Simulation summary

| crystal | symmetry | functional | remark | highest zone-center phonon [cm⁻¹] |
|---|---|---|---|---|
| ZnO2 | Pa-3 | PBEsol | without LO-TO splitting | 869 |